Q: What does r²SCAN+rVV10 give for substitutional Te on one S site with an adjacent S vacancy on the opposite side of free-standing monolayer 2H-WS2?
A: The most stable charge state for E_F at midgap is 0.00 e.

Task: estimate the dielectric-dependent range-separated hybrid r²SCAN result for substitutional Si on the W site next to Se vacancy in freestanding 2H-WSe2 monolayer.
Answer: most stable charge state for E_F at midgap 0.00 e, maximum stable charge state 1 e and lower limit of the stable charge-state range -1 e